Q: What does r²SCAN give for LaZnIn3 (I4mm)?
A: The EFG Vzz (La) is 4.35 ×10²¹ V/m², the EFG asymmetry (La) is 0.00, the absolute value of the nuclear quadrupole coupling constant of lanthanum is 21.7 MHz, the highest ν_NQR(La) is 4.64 MHz, the EFG Vzz (Zn) is -0.32 ×10²¹ V/m² and the EFG asymmetry (Zn) is 0.00.

Q: What does r²SCAN give for GaCu2LaP (I4mm)?
A: The EFG Vzz (La) is 1.72 ×10²¹ V/m², the EFG asymmetry (La) is 0.00, the absolute value of the nuclear quadrupole coupling constant of lanthanum is 8.57 MHz, the highest ν_NQR(La) is 1.84 MHz, the EFG Vzz (Cu) is -1.64 ×10²¹ V/m² and the EFG asymmetry (Cu) is 0.21.